Relaxed structures from a DFT study of the reaction Ga(C2H5)2* → GaC2H5* + H* + C2H4(g) (β-hydride elimination; the group's β H atom goes to a surface Ge atom that is three or more bonds from its site) at the two atoms of one dimer (Ge-Ga(C2H5)2 and Ge-H) on otherwise clean Si(001)-2×1, with its top layer of Ge

They can include metastable forms, forms that only their symmetry keeps from distorting, and reference structures, such as a clean host or a free molecule. Many lattices were held, and may come from another functional. Learned potentials proposed many of the starting structures, and made any amorphous part.

A slab (4 C, 1 Ga, 16 Ge, 43 H and 96 Si atoms), relaxed in r2SCAN+rVV10 with the first 64 atoms held:
160
Lattice="15.3748 0 0 0 15.3748 0 0 0 25" pbc="T T F"
H 1.922 0.789 6
H 5.766 0.789 6
H 9.609 0.789 6
H 13.453 0.789 6
H 1.922 3.055 6
H 5.766 3.055 6
H 9.609 3.055 6
H 13.453 3.055 6
H 1.922 4.633 6
H 5.766 4.633 6
H 9.609 4.633 6
H 13.453 4.633 6
H 1.922 6.899 6
H 5.766 6.899 6
H 9.609 6.899 6
H 13.453 6.899 6
H 1.922 8.476 6
H 5.766 8.476 6
H 9.609 8.476 6
H 13.453 8.476 6
H 1.922 10.742 6
H 5.766 10.742 6
H 9.609 10.742 6
H 13.453 10.742 6
H 1.922 12.32 6
H 5.766 12.32 6
H 9.609 12.32 6
H 13.453 12.32 6
H 1.922 14.586 6
H 5.766 14.586 6
H 9.609 14.586 6
H 13.453 14.586 6
Si 1.922 1.922 6.968
Si 5.766 1.922 6.968
Si 9.609 1.922 6.968
Si 13.453 1.922 6.968
Si 1.922 5.766 6.968
Si 5.766 5.766 6.968
Si 9.609 5.766 6.968
Si 13.453 5.766 6.968
Si 1.922 9.609 6.968
Si 5.766 9.609 6.968
Si 9.609 9.609 6.968
Si 13.453 9.609 6.968
Si 1.922 13.453 6.968
Si 5.766 13.453 6.968
Si 9.609 13.453 6.968
Si 13.453 13.453 6.968
Si 0 1.922 8.327
Si 3.844 1.922 8.327
Si 7.687 1.922 8.327
Si 11.531 1.922 8.327
Si 0 5.766 8.327
Si 3.844 5.766 8.327
Si 7.687 5.766 8.327
Si 11.531 5.766 8.327
Si 0 9.609 8.327
Si 3.844 9.609 8.327
Si 7.687 9.609 8.327
Si 11.531 9.609 8.327
Si 0 13.453 8.327
Si 3.844 13.453 8.327
Si 7.687 13.453 8.327
Si 11.531 13.453 8.327
Si 3.896 0 9.683
Si 7.679 0 9.684
Si 11.584 0 9.683
Si 15.363 0 9.686
Si 3.859 3.843 9.682
Si 7.642 3.842 9.683
Si 11.546 3.842 9.682
Si 15.322 3.845 9.686
Si 3.893 7.687 9.681
Si 7.665 7.687 9.676
Si 11.574 7.687 9.679
Si 15.354 7.686 9.683
Si 3.86 11.532 9.681
Si 7.643 11.533 9.682
Si 11.547 11.533 9.681
Si 15.322 11.531 9.685
Si 9.623 7.689 10.947
Si 9.638 0.002 10.964
Si 1.899 3.841 10.96
Si 9.594 3.846 10.963
Si 1.939 7.685 10.954
Si 1.899 11.533 10.957
Si 9.595 11.533 10.961
Si 1.948 15.373 10.965
Si 5.791 0 11.115
Si 13.477 0.002 11.121
Si 5.745 3.843 11.112
Si 13.425 3.848 11.125
Si 5.785 7.688 11.116
Si 13.465 7.688 11.116
Si 5.745 11.532 11.111
Si 13.426 11.53 11.123
Si 1.923 1.922 12.3
Si 9.609 1.924 12.301
Si 1.919 5.765 12.291
Si 9.566 5.771 12.275
Si 1.915 9.607 12.284
Si 9.567 9.608 12.271
Si 1.924 13.449 12.301
Si 9.61 13.455 12.3
Si 5.766 1.922 12.507
Si 13.45 1.925 12.52
Si 5.784 5.759 12.506
Si 13.448 5.777 12.525
Si 5.784 9.617 12.505
Si 13.45 9.601 12.52
Si 5.767 13.452 12.508
Si 13.453 13.454 12.519
Si 3.775 1.794 13.789
Si 11.454 1.792 13.801
Si 0.075 2.047 13.792
Si 7.757 2.047 13.789
Si 0.081 5.641 13.797
Si 7.779 5.715 13.777
Si 11.412 5.822 13.762
Si 3.782 5.88 13.765
Si 3.775 9.49 13.75
Si 11.415 9.564 13.754
Si 0.08 9.734 13.794
Si 7.781 9.668 13.775
Si 0.076 13.325 13.792
Si 7.759 13.331 13.789
Si 3.776 13.576 13.791
Si 11.458 13.599 13.797
Ge 8.618 0.002 14.609
Ge 2.915 3.843 14.61
Ge 10.518 3.803 14.62
Ge 0.957 7.689 14.62
Ge 2.916 11.524 14.61
Ge 10.53 11.586 14.611
Ge 0.942 15.373 14.609
Ge 8.149 7.691 15.084
Ge 10.676 7.698 15.081
Ge 11.008 0.006 15.411
Ge 0.525 3.841 15.405
Ge 8.146 3.872 15.366
Ge 3.369 7.689 15.356
Ge 0.522 11.529 15.407
Ge 8.164 11.508 15.364
Ge 3.331 15.373 15.4
H 5.439 10.594 16.353
H 11.333 7.698 16.473
H 5.815 5.312 16.852
Ga 6.632 7.74 17.053
H 4.249 9.832 17.413
C 5.221 10.335 17.397
C 5.933 6.006 17.691
H 5.121 11.277 17.948
C 6.323 9.455 17.993
H 7.27 10.006 18.007
H 4.938 6.185 18.113
H 7.873 5.226 18.331
C 6.879 5.424 18.746
H 6.077 9.202 19.032
H 6.505 4.473 19.139
H 7.003 6.099 19.599

A slab (4 C, 1 Ga, 16 Ge, 43 H and 96 Si atoms), relaxed in r2SCAN+rVV10 with the first 64 atoms held:
160
Lattice="15.3748 0 0 0 15.3748 0 0 0 25" pbc="T T F"
H 1.922 0.789 6
H 5.766 0.789 6
H 9.609 0.789 6
H 13.453 0.789 6
H 1.922 3.055 6
H 5.766 3.055 6
H 9.609 3.055 6
H 13.453 3.055 6
H 1.922 4.633 6
H 5.766 4.633 6
H 9.609 4.633 6
H 13.453 4.633 6
H 1.922 6.899 6
H 5.766 6.899 6
H 9.609 6.899 6
H 13.453 6.899 6
H 1.922 8.476 6
H 5.766 8.476 6
H 9.609 8.476 6
H 13.453 8.476 6
H 1.922 10.742 6
H 5.766 10.742 6
H 9.609 10.742 6
H 13.453 10.742 6
H 1.922 12.32 6
H 5.766 12.32 6
H 9.609 12.32 6
H 13.453 12.32 6
H 1.922 14.586 6
H 5.766 14.586 6
H 9.609 14.586 6
H 13.453 14.586 6
Si 1.922 1.922 6.968
Si 5.766 1.922 6.968
Si 9.609 1.922 6.968
Si 13.453 1.922 6.968
Si 1.922 5.766 6.968
Si 5.766 5.766 6.968
Si 9.609 5.766 6.968
Si 13.453 5.766 6.968
Si 1.922 9.609 6.968
Si 5.766 9.609 6.968
Si 9.609 9.609 6.968
Si 13.453 9.609 6.968
Si 1.922 13.453 6.968
Si 5.766 13.453 6.968
Si 9.609 13.453 6.968
Si 13.453 13.453 6.968
Si 0 1.922 8.327
Si 3.844 1.922 8.327
Si 7.687 1.922 8.327
Si 11.531 1.922 8.327
Si 0 5.766 8.327
Si 3.844 5.766 8.327
Si 7.687 5.766 8.327
Si 11.531 5.766 8.327
Si 0 9.609 8.327
Si 3.844 9.609 8.327
Si 7.687 9.609 8.327
Si 11.531 9.609 8.327
Si 0 13.453 8.327
Si 3.844 13.453 8.327
Si 7.687 13.453 8.327
Si 11.531 13.453 8.327
Si 3.856 0 9.685
Si 7.636 0 9.686
Si 11.537 0 9.687
Si 15.32 0 9.684
Si 3.891 3.842 9.681
Si 7.674 3.84 9.679
Si 11.581 3.841 9.682
Si 15.356 3.845 9.687
Si 3.857 7.687 9.682
Si 7.645 7.688 9.678
Si 11.56 7.688 9.671
Si 15.324 7.687 9.686
Si 3.89 11.532 9.681
Si 7.673 11.534 9.679
Si 11.58 11.533 9.682
Si 15.355 11.529 9.687
Si 9.606 7.688 10.935
Si 1.896 0.001 10.962
Si 9.58 0 10.974
Si 1.944 3.844 10.963
Si 9.629 3.841 10.956
Si 1.901 7.687 10.966
Si 1.943 11.53 10.962
Si 9.628 11.535 10.955
Si 5.741 0.001 11.121
Si 13.424 0 11.119
Si 5.788 3.837 11.108
Si 13.47 3.85 11.125
Si 5.747 7.687 11.107
Si 13.43 7.687 11.123
Si 5.787 11.538 11.108
Si 13.469 11.525 11.125
Si 1.921 1.923 12.299
Si 9.609 1.927 12.307
Si 1.923 5.765 12.302
Si 9.653 5.771 12.255
Si 1.922 9.61 12.303
Si 9.652 9.606 12.255
Si 9.608 13.449 12.307
Si 1.921 13.452 12.296
Si 5.767 1.924 12.517
Si 13.447 1.922 12.514
Si 5.762 5.762 12.494
Si 13.429 5.77 12.528
Si 5.761 9.613 12.493
Si 13.43 9.605 12.529
Si 5.767 13.452 12.515
Si 13.447 13.452 12.514
Si 7.794 5.826 13.698
Si 7.792 9.55 13.699
Si 0.07 1.793 13.788
Si 7.759 1.79 13.802
Si 3.77 2.051 13.791
Si 11.456 2.05 13.801
Si 3.779 5.638 13.793
Si 11.417 5.689 13.793
Si 0.065 5.891 13.785
Si 0.065 9.479 13.787
Si 3.778 9.742 13.793
Si 11.416 9.689 13.792
Si 3.769 13.329 13.788
Si 11.456 13.326 13.801
Si 0.071 13.577 13.786
Si 7.758 13.585 13.802
Ge 2.905 0.002 14.607
Ge 10.593 0.001 14.611
Ge 0.926 3.844 14.607
Ge 8.673 3.817 14.61
Ge 2.916 7.69 14.606
Ge 0.927 11.527 14.606
Ge 8.67 11.558 14.611
Ge 10.883 7.689 14.998
Ge 8.361 7.687 15.105
Ge 8.205 0 15.41
Ge 3.317 3.843 15.404
Ge 11.05 3.868 15.396
Ge 0.527 7.684 15.396
Ge 3.319 11.538 15.403
Ge 11.048 11.509 15.396
Ge 0.518 15.372 15.399
H 6.43 4.578 16.263
H 6.422 10.855 16.348
H 11.412 7.69 16.446
Ga 6.961 7.704 17.111
H 7.96 10.752 17.231
H 7.858 4.627 17.315
C 6.763 4.696 17.301
C 6.868 10.716 17.339
H 5.181 6.082 17.821
H 6.377 3.834 17.855
C 6.276 6.018 17.883
H 6.576 11.582 17.943
H 5.321 9.367 18.039
C 6.416 9.4 17.963
H 6.507 6.079 18.955
H 6.778 9.321 18.998

A slab (4 C, 1 Ga, 16 Ge, 43 H and 96 Si atoms), relaxed in r2SCAN+rVV10 with the first 64 atoms held:
160
Lattice="15.3748 0 0 0 15.3748 0 0 0 27.5" pbc="T T F"
H 1.922 0.789 6
H 5.766 0.789 6
H 9.609 0.789 6
H 13.453 0.789 6
H 1.922 3.055 6
H 5.766 3.055 6
H 9.609 3.055 6
H 13.453 3.055 6
H 1.922 4.633 6
H 5.766 4.633 6
H 9.609 4.633 6
H 13.453 4.633 6
H 1.922 6.899 6
H 5.766 6.899 6
H 9.609 6.899 6
H 13.453 6.899 6
H 1.922 8.476 6
H 5.766 8.476 6
H 9.609 8.476 6
H 13.453 8.476 6
H 1.922 10.742 6
H 5.766 10.742 6
H 9.609 10.742 6
H 13.453 10.742 6
H 1.922 12.32 6
H 5.766 12.32 6
H 9.609 12.32 6
H 13.453 12.32 6
H 1.922 14.586 6
H 5.766 14.586 6
H 9.609 14.586 6
H 13.453 14.586 6
Si 1.922 1.922 6.968
Si 5.766 1.922 6.968
Si 9.609 1.922 6.968
Si 13.453 1.922 6.968
Si 1.922 5.766 6.968
Si 5.766 5.766 6.968
Si 9.609 5.766 6.968
Si 13.453 5.766 6.968
Si 1.922 9.609 6.968
Si 5.766 9.609 6.968
Si 9.609 9.609 6.968
Si 13.453 9.609 6.968
Si 1.922 13.453 6.968
Si 5.766 13.453 6.968
Si 9.609 13.453 6.968
Si 13.453 13.453 6.968
Si 0 1.922 8.327
Si 3.844 1.922 8.327
Si 7.687 1.922 8.327
Si 11.531 1.922 8.327
Si 0 5.766 8.327
Si 3.844 5.766 8.327
Si 7.687 5.766 8.327
Si 11.531 5.766 8.327
Si 0 9.609 8.327
Si 3.844 9.609 8.327
Si 7.687 9.609 8.327
Si 11.531 9.609 8.327
Si 0 13.453 8.327
Si 3.844 13.453 8.327
Si 7.687 13.453 8.327
Si 11.531 13.453 8.327
Si 3.855 0 9.686
Si 7.635 0 9.686
Si 11.536 0 9.687
Si 15.319 0 9.684
Si 3.89 3.842 9.681
Si 7.674 3.84 9.679
Si 11.581 3.841 9.682
Si 15.356 3.845 9.688
Si 3.855 7.687 9.683
Si 7.644 7.687 9.678
Si 11.561 7.687 9.669
Si 15.324 7.687 9.687
Si 3.889 11.532 9.681
Si 7.674 11.534 9.679
Si 11.582 11.533 9.682
Si 15.356 11.529 9.688
Si 9.607 7.687 10.932
Si 1.894 -0.001 10.964
Si 9.579 0 10.975
Si 1.944 3.845 10.964
Si 9.63 3.839 10.955
Si 1.9 7.687 10.968
Si 1.943 11.529 10.964
Si 9.63 11.537 10.954
Si 5.74 -0.001 11.122
Si 5.787 3.835 11.106
Si 13.47 3.849 11.126
Si 5.746 7.686 11.107
Si 13.43 7.686 11.124
Si 5.787 11.538 11.107
Si 13.47 11.523 11.126
Si 13.422 15.373 11.119
Si 9.655 9.605 12.249
Si 1.918 1.923 12.298
Si 9.607 1.927 12.308
Si 1.924 5.765 12.306
Si 9.655 5.77 12.251
Si 1.922 9.609 12.306
Si 9.607 13.449 12.309
Si 1.919 13.451 12.299
Si 5.765 1.923 12.517
Si 13.444 1.921 12.514
Si 5.76 5.758 12.493
Si 13.429 5.769 12.528
Si 5.759 9.614 12.492
Si 13.43 9.603 12.53
Si 5.765 13.45 12.517
Si 13.445 13.451 12.514
Si 7.795 5.826 13.692
Si 7.795 9.552 13.688
Si 0.066 1.79 13.786
Si 7.757 1.793 13.802
Si 3.767 2.046 13.789
Si 11.454 2.05 13.801
Si 3.78 5.633 13.798
Si 11.414 5.687 13.793
Si 0.064 5.891 13.786
Si 0.064 9.475 13.791
Si 3.779 9.737 13.795
Si 11.414 9.688 13.791
Si 3.768 13.325 13.791
Si 11.455 13.323 13.803
Si 0.068 13.575 13.786
Si 7.756 13.586 13.804
Ge 10.591 -0.001 14.611
Ge 0.92 3.841 14.602
Ge 8.672 3.82 14.611
Ge 2.919 7.685 14.609
Ge 0.924 11.524 14.607
Ge 8.671 11.558 14.609
Ge 2.901 15.373 14.604
Ge 10.878 7.688 14.998
Ge 8.355 7.689 15.096
Ge 8.204 0.003 15.409
Ge 3.308 3.835 15.402
Ge 11.049 3.867 15.398
Ge 0.53 7.68 15.399
Ge 3.315 11.533 15.403
Ge 11.048 11.506 15.397
Ge 0.515 15.37 15.399
H 6.382 4.576 16.183
H 6.415 10.883 16.244
H 11.405 7.69 16.447
Ga 6.849 7.718 17.022
C 6.637 4.713 17.241
H 7.728 4.646 17.336
C 6.776 10.732 17.268
H 7.873 10.761 17.252
H 5.018 6.103 17.614
H 6.21 3.86 17.779
C 6.105 6.043 17.761
H 5.162 9.398 17.826
C 6.26 9.418 17.84
H 6.438 11.597 17.849
H 6.252 6.121 18.847
H 6.536 9.324 18.9

A slab (4 C, 1 Ga, 16 Ge, 43 H and 96 Si atoms), relaxed in r2SCAN+rVV10 with the first 64 atoms held:
160
Lattice="15.3748 0 0 0 15.3748 0 0 0 27.5" pbc="T T F"
H 1.922 0.789 6
H 5.766 0.789 6
H 9.609 0.789 6
H 13.453 0.789 6
H 1.922 3.055 6
H 5.766 3.055 6
H 9.609 3.055 6
H 13.453 3.055 6
H 1.922 4.633 6
H 5.766 4.633 6
H 9.609 4.633 6
H 13.453 4.633 6
H 1.922 6.899 6
H 5.766 6.899 6
H 9.609 6.899 6
H 13.453 6.899 6
H 1.922 8.476 6
H 5.766 8.476 6
H 9.609 8.476 6
H 13.453 8.476 6
H 1.922 10.742 6
H 5.766 10.742 6
H 9.609 10.742 6
H 13.453 10.742 6
H 1.922 12.32 6
H 5.766 12.32 6
H 9.609 12.32 6
H 13.453 12.32 6
H 1.922 14.586 6
H 5.766 14.586 6
H 9.609 14.586 6
H 13.453 14.586 6
Si 1.922 1.922 6.968
Si 5.766 1.922 6.968
Si 9.609 1.922 6.968
Si 13.453 1.922 6.968
Si 1.922 5.766 6.968
Si 5.766 5.766 6.968
Si 9.609 5.766 6.968
Si 13.453 5.766 6.968
Si 1.922 9.609 6.968
Si 5.766 9.609 6.968
Si 9.609 9.609 6.968
Si 13.453 9.609 6.968
Si 1.922 13.453 6.968
Si 5.766 13.453 6.968
Si 9.609 13.453 6.968
Si 13.453 13.453 6.968
Si 0 1.922 8.327
Si 3.844 1.922 8.327
Si 7.687 1.922 8.327
Si 11.531 1.922 8.327
Si 0 5.766 8.327
Si 3.844 5.766 8.327
Si 7.687 5.766 8.327
Si 11.531 5.766 8.327
Si 0 9.609 8.327
Si 3.844 9.609 8.327
Si 7.687 9.609 8.327
Si 11.531 9.609 8.327
Si 0 13.453 8.327
Si 3.844 13.453 8.327
Si 7.687 13.453 8.327
Si 11.531 13.453 8.327
Si 3.866 0.001 9.69
Si 7.64 0.003 9.691
Si 11.534 0.002 9.687
Si 3.892 3.84 9.679
Si 7.662 3.841 9.673
Si 11.581 3.835 9.67
Si 15.366 3.841 9.681
Si 3.861 7.691 9.681
Si 7.643 7.687 9.68
Si 11.559 7.696 9.669
Si 15.332 7.689 9.679
Si 3.895 11.528 9.689
Si 7.673 11.534 9.687
Si 11.567 11.528 9.695
Si 15.354 11.531 9.688
Si 15.327 15.373 9.68
Si 9.628 3.833 10.93
Si 9.608 7.716 10.936
Si 9.586 0.016 10.987
Si 1.946 3.839 10.963
Si 1.904 7.686 10.96
Si 1.941 11.526 10.963
Si 9.616 11.527 10.987
Si 1.9 15.367 10.959
Si 5.75 0.005 11.136
Si 5.78 3.835 11.112
Si 13.472 3.84 11.1
Si 5.746 7.689 11.112
Si 13.438 7.7 11.107
Si 5.794 11.525 11.129
Si 13.467 11.523 11.127
Si 13.426 15.36 11.107
Si 9.626 5.768 12.199
Si 1.914 1.912 12.292
Si 9.525 1.956 12.318
Si 1.938 5.763 12.294
Si 1.917 9.605 12.298
Si 9.61 9.604 12.32
Si 1.922 13.448 12.298
Si 9.601 13.461 12.316
Si 5.777 1.928 12.539
Si 13.471 1.915 12.485
Si 5.774 5.764 12.487
Si 13.485 5.763 12.479
Si 5.77 9.597 12.528
Si 13.433 9.605 12.532
Si 5.765 13.448 12.524
Si 13.447 13.45 12.519
Si 7.825 5.775 13.643
Si 11.464 1.909 13.747
Si 11.47 5.835 13.699
Si 0.069 1.769 13.788
Si 3.761 2.036 13.779
Si 3.785 5.629 13.782
Si 0.085 5.892 13.777
Si 0.066 9.462 13.791
Si 7.758 9.485 13.833
Si 3.762 9.724 13.781
Si 11.421 9.684 13.795
Si 3.767 13.313 13.797
Si 11.457 13.307 13.812
Si 0.073 13.563 13.786
Si 7.757 13.573 13.809
Si 7.749 1.915 13.871
Ge 0.918 3.83 14.577
Ge 10.502 3.886 14.629
Ge 2.923 7.672 14.621
Ge 0.932 11.51 14.603
Ge 8.656 11.535 14.639
Ge 10.485 15.307 14.63
Ge 2.903 15.364 14.605
Ge 10.828 7.715 15.003
Ge 8.098 3.941 15.211
Ge 8.338 7.561 15.177
Ge 8.124 0.029 15.407
Ge 3.29 3.826 15.38
Ge 0.52 7.671 15.413
Ge 3.317 11.51 15.402
Ge 11.04 11.5 15.396
Ge 0.515 15.353 15.404
H 5.41 7.861 16.133
H 11.479 7.644 16.398
H 5.233 5.358 16.66
Ga 7.681 5.923 17.04
C 5.159 7.469 17.127
H 10.865 5.361 17.22
H 4.062 7.487 17.235
C 5.722 6.068 17.335
H 10.087 3.884 17.809
H 5.553 8.192 17.849
C 10.334 4.918 18.072
H 5.514 5.712 18.351
C 9.087 5.712 18.428
H 9.354 6.736 18.719
H 11.047 4.881 18.903
H 8.579 5.258 19.288

A slab (4 C, 1 Ga, 16 Ge, 43 H and 96 Si atoms), relaxed in r2SCAN+rVV10 with the first 64 atoms held:
160
Lattice="15.3748 0 0 0 15.3748 0 0 0 27.5" pbc="T T F"
H 1.922 0.789 6
H 5.766 0.789 6
H 9.609 0.789 6
H 13.453 0.789 6
H 1.922 3.055 6
H 5.766 3.055 6
H 9.609 3.055 6
H 13.453 3.055 6
H 1.922 4.633 6
H 5.766 4.633 6
H 9.609 4.633 6
H 13.453 4.633 6
H 1.922 6.899 6
H 5.766 6.899 6
H 9.609 6.899 6
H 13.453 6.899 6
H 1.922 8.476 6
H 5.766 8.476 6
H 9.609 8.476 6
H 13.453 8.476 6
H 1.922 10.742 6
H 5.766 10.742 6
H 9.609 10.742 6
H 13.453 10.742 6
H 1.922 12.32 6
H 5.766 12.32 6
H 9.609 12.32 6
H 13.453 12.32 6
H 1.922 14.586 6
H 5.766 14.586 6
H 9.609 14.586 6
H 13.453 14.586 6
Si 1.922 1.922 6.968
Si 5.766 1.922 6.968
Si 9.609 1.922 6.968
Si 13.453 1.922 6.968
Si 1.922 5.766 6.968
Si 5.766 5.766 6.968
Si 9.609 5.766 6.968
Si 13.453 5.766 6.968
Si 1.922 9.609 6.968
Si 5.766 9.609 6.968
Si 9.609 9.609 6.968
Si 13.453 9.609 6.968
Si 1.922 13.453 6.968
Si 5.766 13.453 6.968
Si 9.609 13.453 6.968
Si 13.453 13.453 6.968
Si 0 1.922 8.327
Si 3.844 1.922 8.327
Si 7.687 1.922 8.327
Si 11.531 1.922 8.327
Si 0 5.766 8.327
Si 3.844 5.766 8.327
Si 7.687 5.766 8.327
Si 11.531 5.766 8.327
Si 0 9.609 8.327
Si 3.844 9.609 8.327
Si 7.687 9.609 8.327
Si 11.531 9.609 8.327
Si 0 13.453 8.327
Si 3.844 13.453 8.327
Si 7.687 13.453 8.327
Si 11.531 13.453 8.327
Si 3.865 0.003 9.693
Si 7.638 0.001 9.691
Si 11.528 0.002 9.69
Si 15.321 -0.002 9.681
Si 3.891 3.838 9.678
Si 7.668 3.84 9.673
Si 11.588 3.833 9.668
Si 15.365 3.842 9.683
Si 3.859 7.692 9.68
Si 7.646 7.69 9.678
Si 11.564 7.7 9.665
Si 15.331 7.69 9.681
Si 3.893 11.529 9.688
Si 7.674 11.533 9.688
Si 11.565 11.528 9.696
Si 15.351 11.531 9.689
Si 9.637 3.823 10.924
Si 9.613 7.718 10.928
Si 9.575 0.019 10.993
Si 1.947 3.841 10.965
Si 1.904 7.686 10.962
Si 1.939 11.527 10.963
Si 9.614 11.526 10.993
Si 1.897 15.369 10.959
Si 5.751 0.01 11.142
Si 5.782 3.828 11.105
Si 13.475 3.84 11.107
Si 5.746 7.693 11.105
Si 13.438 7.698 11.11
Si 5.793 11.53 11.127
Si 13.463 11.523 11.129
Si 13.42 15.366 11.111
Si 9.687 5.768 12.166
Si 1.91 1.915 12.294
Si 9.537 1.951 12.322
Si 1.945 5.764 12.3
Si 1.913 9.607 12.3
Si 9.606 9.598 12.323
Si 1.918 13.45 12.297
Si 9.599 13.462 12.319
Si 13.448 1.916 12.498
Si 5.771 5.762 12.465
Si 13.475 5.767 12.487
Si 5.762 9.601 12.524
Si 13.427 9.605 12.534
Si 5.765 13.452 12.525
Si 13.442 13.452 12.518
Si 5.785 1.934 12.552
Si 7.855 5.774 13.547
Si 11.429 1.957 13.744
Si 11.453 5.771 13.7
Si 0.059 1.773 13.786
Si 3.76 2.038 13.78
Si 3.797 5.633 13.792
Si 0.083 5.892 13.774
Si 0.062 9.465 13.793
Si 7.745 9.512 13.832
Si 3.761 9.729 13.786
Si 11.414 9.684 13.806
Si 3.765 13.317 13.793
Si 11.453 13.319 13.815
Si 0.069 13.565 13.785
Si 7.754 13.583 13.816
Si 7.764 1.904 13.888
Ge 0.911 3.831 14.578
Ge 2.918 7.675 14.614
Ge 0.929 11.514 14.604
Ge 8.66 11.552 14.648
Ge 10.523 15.334 14.636
Ge 2.9 15.367 14.604
Ge 10.794 3.887 14.996
Ge 10.862 7.681 14.982
Ge 8.292 3.974 15.079
Ge 8.363 7.546 15.092
Ge 8.155 0.022 15.421
Ge 3.285 3.825 15.38
Ge 0.521 7.67 15.409
Ge 3.317 11.52 15.404
Ge 11.042 11.506 15.402
Ge 0.513 15.357 15.401
H 11.436 3.874 16.399
H 11.435 7.621 16.415
H 5.163 7.843 16.536
Ga 7.476 5.789 16.65
H 5.027 5.33 16.968
C 5.709 5.979 17.528
C 5.203 7.418 17.547
H 10.187 5.636 17.638
H 4.196 7.486 17.976
H 5.853 8.077 18.133
C 9.386 5.457 18.349
H 5.77 5.559 18.538
H 9.211 4.423 18.634
H 8.924 7.501 18.645
C 8.714 6.471 18.913
H 7.949 6.3 19.664

A slab (2 C, 1 Ga, 16 Ge, 39 H and 96 Si atoms), relaxed in r2SCAN+rVV10 with the first 64 atoms held:
154
Lattice="15.3748 0 0 0 15.3748 0 0 0 27.5" pbc="T T F"
H 1.922 0.789 6
H 5.766 0.789 6
H 9.609 0.789 6
H 13.453 0.789 6
H 1.922 3.055 6
H 5.766 3.055 6
H 9.609 3.055 6
H 13.453 3.055 6
H 1.922 4.633 6
H 5.766 4.633 6
H 9.609 4.633 6
H 13.453 4.633 6
H 1.922 6.899 6
H 5.766 6.899 6
H 9.609 6.899 6
H 13.453 6.899 6
H 1.922 8.476 6
H 5.766 8.476 6
H 9.609 8.476 6
H 13.453 8.476 6
H 1.922 10.742 6
H 5.766 10.742 6
H 9.609 10.742 6
H 13.453 10.742 6
H 1.922 12.32 6
H 5.766 12.32 6
H 9.609 12.32 6
H 13.453 12.32 6
H 1.922 14.586 6
H 5.766 14.586 6
H 9.609 14.586 6
H 13.453 14.586 6
Si 1.922 1.922 6.968
Si 5.766 1.922 6.968
Si 9.609 1.922 6.968
Si 13.453 1.922 6.968
Si 1.922 5.766 6.968
Si 5.766 5.766 6.968
Si 9.609 5.766 6.968
Si 13.453 5.766 6.968
Si 1.922 9.609 6.968
Si 5.766 9.609 6.968
Si 9.609 9.609 6.968
Si 13.453 9.609 6.968
Si 1.922 13.453 6.968
Si 5.766 13.453 6.968
Si 9.609 13.453 6.968
Si 13.453 13.453 6.968
Si 0 1.922 8.327
Si 3.844 1.922 8.327
Si 7.687 1.922 8.327
Si 11.531 1.922 8.327
Si 0 5.766 8.327
Si 3.844 5.766 8.327
Si 7.687 5.766 8.327
Si 11.531 5.766 8.327
Si 0 9.609 8.327
Si 3.844 9.609 8.327
Si 7.687 9.609 8.327
Si 11.531 9.609 8.327
Si 0 13.453 8.327
Si 3.844 13.453 8.327
Si 7.687 13.453 8.327
Si 11.531 13.453 8.327
Si 3.864 0.002 9.693
Si 7.64 0 9.691
Si 11.53 0.003 9.69
Si 3.891 3.838 9.677
Si 7.67 3.84 9.673
Si 11.585 3.835 9.671
Si 15.364 3.842 9.682
Si 3.857 7.692 9.679
Si 7.646 7.69 9.677
Si 11.562 7.697 9.667
Si 15.33 7.689 9.68
Si 3.895 11.529 9.689
Si 7.674 11.532 9.686
Si 11.566 11.528 9.695
Si 15.353 11.531 9.688
Si 15.322 15.373 9.682
Si 9.634 3.825 10.933
Si 9.609 7.713 10.932
Si 9.577 0.019 10.993
Si 1.946 3.84 10.961
Si 1.903 7.686 10.961
Si 1.94 11.53 10.962
Si 9.615 11.525 10.988
Si 1.897 15.37 10.96
Si 5.752 0.005 11.139
Si 5.782 3.826 11.103
Si 13.475 3.838 11.107
Si 5.745 7.694 11.101
Si 13.438 7.698 11.109
Si 5.795 11.528 11.127
Si 13.466 11.525 11.127
Si 13.422 15.368 11.113
Si 9.686 5.769 12.184
Si 1.913 1.917 12.293
Si 9.547 1.949 12.326
Si 1.94 5.763 12.296
Si 1.914 9.607 12.297
Si 9.613 9.597 12.319
Si 1.921 13.45 12.3
Si 9.603 13.459 12.315
Si 5.784 1.929 12.545
Si 13.45 1.916 12.503
Si 5.767 5.762 12.459
Si 13.479 5.765 12.485
Si 5.763 9.598 12.523
Si 13.43 9.606 12.53
Si 5.767 13.448 12.526
Si 13.443 13.452 12.519
Si 7.841 5.773 13.562
Si 11.462 5.77 13.703
Si 0.064 1.775 13.787
Si 3.764 2.032 13.776
Si 11.435 1.962 13.756
Si 3.795 5.624 13.782
Si 0.086 5.888 13.775
Si 0.063 9.466 13.789
Si 7.753 9.516 13.827
Si 3.76 9.726 13.782
Si 11.42 9.688 13.801
Si 3.767 13.31 13.797
Si 11.453 13.318 13.812
Si 0.07 13.568 13.787
Si 7.76 13.581 13.812
Si 7.764 1.887 13.876
Ge 0.923 3.829 14.583
Ge 2.918 7.669 14.603
Ge 0.925 11.514 14.604
Ge 8.668 11.554 14.647
Ge 10.529 15.334 14.637
Ge 2.905 15.361 14.606
Ge 10.809 3.896 15.015
Ge 10.901 7.684 14.983
Ge 8.308 3.942 15.067
Ge 8.411 7.567 15.097
Ge 8.159 0.018 15.419
Ge 3.305 3.82 15.378
Ge 0.525 7.67 15.403
Ge 3.311 11.51 15.404
Ge 11.049 11.506 15.402
Ge 0.517 15.359 15.402
H 11.417 3.897 16.428
H 11.466 7.623 16.414
H 5.102 7.85 16.38
Ga 7.386 5.77 16.484
H 4.961 5.366 17.054
C 5.223 7.506 17.416
C 5.698 6.059 17.476
H 4.259 7.635 17.921
H 5.934 8.193 17.885
H 5.876 5.735 18.509
